DFT results

## amorphous TiO2 with 4.1 OH/nm², reaction O-[C3H9Si]* + MoO2Cl2 → O-MoOCl2(O[C3H9Si])* at a full inhibitor layer of (dimethylamino)trimethylsilane (bound by SiMe3(NMe2) + H* → SiC3H9* + C2H7N; 3.4 per nm²), less one molecule per cell,, 1.46 nm² cell
optB88-vdW//r2SCAN+rVV10 results
remark: not checked against measurements; one patch of a glass that a learned potential made
transition-state energy relative to the separated reactants: 0.68 eV
reaction barrier from the adsorbed state: 1.53 eV
energy change of reaction from isolated reactants to adsorbed products: -0.83 eV

## amorphous InGaZnO4, O atom (of a hydroxyl; neighbours Zn at 2.02 Å (which has 5 O), Zn at 2.08 Å (4 O), In at 2.39 Å (6 O); H at 0.979 Å; 0.98 Å from the defect) at interstitial H (charge +1; as a hydroxyl; nearest metals Zn at 2.4 Å, Zn at 2.5 Å, Zn at 2.5 Å, In at 2.7 Å and Ga at 2.9 Å)
LAK ΔSCF on r2SCAN geometries results
remark: a learned potential made the glass; without the cell's charged background, about 0.2 eV higher per unit of positive charge
ΔBE(O 1s) relative to the O mean in the defect-free film: 1.25 eV

## Si at the grain boundary of a Σ7 (321)[-111] symmetric tilt bicrystal of fcc Ir, substituting for Ir, 3.62 solute atoms per nm²
PBEsol + spin-orbit coupling + Landauer transport results
remark: the same calculation in r2SCAN missed its lab check on pure metals' clean boundaries; the solute changed the boundary's structure; the functionals differ widely on the added resistance; may not be converged
segregation-induced change in GB specific resistance: -0.025 fΩ m²
resistance-area product: 0.718 fΩ m²
average reflection probability R: 57.8 %
Landauer conductance per unit area: 0.8056 ×10¹⁵ S/m²

## perovskite CdHfO3, stress-free, space group R3c, pseudocubic axes a ≤ b ≤ c
r2SCAN+rVV10 results
remark: not checked against measurements
mean interoctahedral B–X–B bond angle: 145.4 deg
maximum lattice angle deviation from 90°: 2.1 deg

## reaction CH3C(C)CHC(CH2)CH2* + O* → CH3C(C)CC(CH2)CH2* + OH* on the Ru(10-15) surface
optB88-vdW//rev-vdW-DF2 results
remark: the same calculation in rev-vdW-DF2 missed its lab check
activation energy relative to the separately adsorbed reactants: 1.63 eV

## N/Ti-terminated TiN(100) with adsorbed TiF3
r2SCAN+rVV10//rev-vdW-DF2 results
remark: the same calculation in rev-vdW-DF2 missed its lab check
surface binding energy of the adsorbate, E_b (negative if bound): -2.93 eV
ΔE_f (vs. Ti(s), HF(g), H2(g)): -6.40 eV

## 4H-SiC, interstitial Fe (Fe_i)
HSE06 results
remark: a lower state may be missing; this method missed its lab check on levels
zero-phonon transition energy for hole capture by the q = 0 defect: 2.05 eV
d_FC (hole capture, initial charge state 0): 0.70 eV
PL peak position for radiative hole capture by the 0 charge state: 1.35 eV
emission FWHM at room temperature for hole capture in charge state 0: 0.54 eV

## pristine β-Si3N4(0001), surface N atom (bonded to 2 Si, and to Ga of the adsorbate; 0.4 Å below the adsorbate-free surface's top heavy atom; one of 3 alike) beside reacted GaMe3 (split into Ga (on N) and 3 × CH3 (on Si)), coverage 0.67 per nm²
r2SCAN ΔSCF on r2SCAN+rVV10 geometries results
remark: its lab check passed, but had no case like this; the surface is metastable, as it has a lower form; other products may be lower
N 1s core-electron binding energy (CEBE) from the adsorbate-free substrate's vacuum level on a scale anchored to one measured line: 402.60 eV
N 1s relative binding energy (substrate line set to zero): -0.03 eV
initial-state component of the N 1s binding energy shift with respect to the substrate line: 0.21 eV
final-state contribution to the N 1s core-level shift relative to the substrate peak: -0.24 eV

## cubic Laves phase LaAl2 [Fd-3m, no. 227], (111) top surface, current in that plane and perpendicular to [10-1], single crystal with fully diffuse surfaces
r2SCAN + a Boltzmann size-effect model results
remark: not checked against measurements; its bulk resistivity comes from a calculation that missed its lab check
295 K resistivity of a 5 nm-thick film: 67.5 uOhm cm
295 K resistivity of a 10 nm-thick film: 59.1 uOhm cm
295 K resistivity of a 20 nm-thick film: 55.1 uOhm cm

## dissociative ionization of gaseous WSCl4 into WSCl3 + Cl⁺ + 2 e⁻ by electron impact
CCSD(T)//ωB97X-D3(BJ) results
remark: not checked against measurements; some of this molecule's thresholds have a large triples correction
0 K thermochemical limit for the reaction: 15.79 eV

## α-cristobalite SiO2(101) at a single-silanol coverage of 4.9 groups/nm², etch step (*O)TiF3 + HF(g) → *OH + TiF4(g) (HF breaking the last Ti-O back bond; once the site has reacted with 2 HF; Ti in place of the reacting Si atom; the site also has a dative bond to *OH), 1.63 nm² cell
HSE06-D3(BJ)//r2SCAN+rVV10 results
remark: r2SCAN+rVV10 missed its lab check on barriers; a better way to the gas may need less; a higher saddle may lie on the way
overall E_a (max. rise from any state to a later one, incl. desorption): 1.04 eV

## non-crystalline Al2O3 carrying 7.2 fluorine atoms per nm² of surface, surface Al atom (bonded to 2 F and 2 O, and to O of the adsorbate; 1.2 Å below the adsorbate-free surface's top heavy atom) beside adsorbed atomic O, coverage 0.90 per nm²
r2SCAN on r2SCAN+rVV10 geometries results
remark: one small patch, and a learned potential made the glass; the surface is metastable, as it has a lower form; a bond of the surface opens
Bader charge on Al in the ground state: 2.51 e
Bader charge of Al with the core hole (hole charge included): 3.00 e

## GaN, N on the Ga site (N_Ga), charge +3, spin 1/2, about Cs symmetry, nucleus: Ga with 4 N at 1.92 to 1.95 Å, 1.92 Å from the atom with the most spin, mean of 2 alike
PBEsol on HSE06 geometries results
remark: the isotropic part lacks core polarization
Fermi contact term for ⁶⁹Ga: -95.0 MHz
axial hyperfine coupling constant b of ⁶⁹Ga (with A∥ = a + 2b): -2.03 MHz

## amorphous In-Ga-Zn oxide (In:Ga:Zn = 2:1:2), O atom (bonded to 2 In, 1 Ga and 1 Zn; 2.60 Å from the defect) at an O vacancy (charge 0; the missing O was bonded to 1 In, 1 Ga and 2 Zn; nearest metals Zn at 1.6 Å, Ga at 1.8 Å, Zn at 1.8 Å, In at 2.9 Å and Zn at 3.4 Å)
r2SCAN results
remark: such values missed their lab check; a learned potential made the glass
C_Q(¹⁷O): 1.70 MHz
electric field gradient asymmetry parameter: 0.76

## the gas-phase ion-pair formation e⁻ + C2H3 → CH2⁺ + CH⁻ + e⁻, parent molecule: vinyl radical
PBE0-D3(BJ)//ωB97X-D3(BJ) results
remark: not checked against measurements
0 K thermochemical limit for the reaction: 16.26 eV

## clean Mo(110) surface, surface Mo atom (bonded to H and 10 Mo; level with the adsorbate-free surface's top heavy atom; one of 4 alike) beside reacted H2S (split into S (on Mo) and 2 × H (on Mo)), coverage 0.89 per nm²
r2SCAN ΔSCF on r2SCAN+rVV10 geometries results
remark: other products may be lower
Mo 3d5/2 BE (vs. E_F, one-point calibration to experiment): 227.74 eV
Mo 3d5/2 relative binding energy (substrate line set to zero): -0.15 eV
initial-state component of the Mo 3d5/2 binding energy shift with respect to the substrate line: -0.06 eV
final-state contribution to the Mo 3d5/2 core-level shift relative to the substrate peak: -0.09 eV

## water-induced Si–O bond scission in aqueous Si(OSiH3)2F-OSiH3 (a molecular model of SiO2), 3 further explicit waters, in pure water, associative path
ωB97M-V/SMD//B3LYP-D4 results
remark: this method missed its lab check
Gibbs free energy of the fourth transition state (Si-O bond cleavage) relative to the separated reactants at 25 °C: 52.1 kJ/mol
relative Gibbs energy of the post-reaction complex (25 °C, separated reactants as zero): 29.3 kJ/mol

## gas-phase reaction SeH(NEtMe) → SeH(NHMe) + C2H4
transition-state theory on r2SCAN-D4//PBE0-D3(BJ) results
remark: not checked against measurements
log10 k∞ (s⁻¹) at 200 °C: -13.3
log10 k∞ (s⁻¹) at 300 °C: -8.6
log10 k∞ (s⁻¹) at 400 °C: -5.3

## VN [P-6m2], Cu migration by the vacancy mechanism, on V's site, paired with a vacancy of V
optB86b-vdW on r2SCAN geometries results
remark: the same calculation in r2SCAN missed its lab check; a structure wasn't relaxed in its final electronic state
E_a for diffusion at constant c_v: 2.02 eV

## the gas-phase reaction MoO2Br2 + Si(OOH)(OSiH3)3 → MoO(OOSi(OSiH3)3)(OH)Br2, second reactant: a molecular model of a hydroperoxide; surface modeled: silica
transition-state theory with Eckart tunneling on PBE0-D3(BJ)//ωB97X-D3(BJ) results
remark: not checked against measurements; another of the model's groups binds in the highest saddle, which may lie too low
log10 k at 100 °C (high-pressure limit, k in cm³ molecule⁻¹ s⁻¹): -24.1
log10 k at 200 °C (high-pressure limit, k in cm³ molecule⁻¹ s⁻¹): -22.7
log10 k at 300 °C (high-pressure limit, k in cm³ molecule⁻¹ s⁻¹): -21.8
log10 k at 400 °C (high-pressure limit, k in cm³ molecule⁻¹ s⁻¹): -21.1

## amorphous oxide of In and Zn in the atomic ratio 1:1, In atom (bonded to 6 O; to 5 O without the defect; 2.80 Å from the defect) at interstitial H (charge -1; as a hydroxyl; nearest metals Zn at 2.7 Å, In at 2.7 Å, In at 2.8 Å, Zn at 2.8 Å and In at 3.0 Å)
r2SCAN results
remark: not checked against measurements; a learned potential made the glass; it may ionize in a larger cell; metals trap two of the electrons, and in HSE06 such forms are almost never as stable as charge +1; includes a lasting rearrangement of the glass; without the cell's charged background, about 0.2 eV higher per unit of positive charge; with the core hole its sign may differ
initial-state In 1s core-level shift (CLS) from the mean In binding energy in the defect-free film: -0.14 eV
initial-state ΔBE(In 1s) vs. the same atom without the defect: 0.00 eV

## bilayer PtSe2 (antiparallel, AbC AcB stacking), sites lettered from the bottom, anions in capitals
optB86b-vdW results
remark: not checked against measurements
VBM energy with the top-side vacuum level set to zero: -5.198 eV
conduction band minimum relative to the top vacuum level: -4.675 eV

## C [Fd-3m, no. 227], interstitial Mg (Mg_i), neutral
HSE06 results
remark: from a small supercell, whose images affect the defect strongly
minimum principal value of the onsite force-constant tensor Φ_ii of the magnesium atom: 33.6 eV/Å²
middle eigenvalue of the on-site force-constant matrix of Mg: 42.7 eV/Å²
on-site force constant of Mg along the stiffest direction: 84.0 eV/Å²

## otherwise H-terminated Si(001)-(2×1), reaction Si2H6(g) → SiH3* + SiH3* (dissociative adsorption) at the two atoms of one dimer (bare Ge and bare Ge), 2.36 nm² cell
HSE06-D3(BJ)//r2SCAN+rVV10 results
remark: r2SCAN+rVV10 missed its lab check on barriers
energy barrier measured from the adsorbed state: 0.84 eV
transition-state energy relative to the separated reactants: 0.25 eV
reverse activation barrier E_a(rev): 2.69 eV
E_a,overall (largest energy increase from any state to a later one): 0.84 eV